According to optB86b-vdW on r2SCAN geometries, Fe in solid solution in NiAl in #221 (rich conditions defined by equilibrium with the elemental solids or by vacancy formation energies falling to zero, other intermetallic or compound phases disregarded) (remark: the same calculation in r2SCAN missed its lab check; this route is in doubt) has an activation energy for Ni-vacancy-mediated diffusion at equilibrium under Ni-rich conditions, referenced to the most stable site of 4.34 eV and an equilibrium E_a for Ni-vacancy-assisted diffusion from the ground-state site, Al-rich of 2.80 eV.